First-principles data

Q: What does PBE give for the (001) surface of Zr3CN2 (I4/mmm) (6.9 Å film) (remark: doubtful: it includes the strain energy of another functional's geometry)?
A: The γ<sub>surf</sub> is 1.15 J/m2.